Simulation summary

gaseous MnI⁻, sextet, anion of: manganese monoiodide by ωB97X-D3(BJ) => d(Mn–I) 2.879 Å